Computed values

When Mn2Fe3Ni2 (I4mm) (-2% biaxial strain in the (110) plane) is calculated with DFT-PBEsol (remark: doubtful), the calculated band gap is 0.00 eV.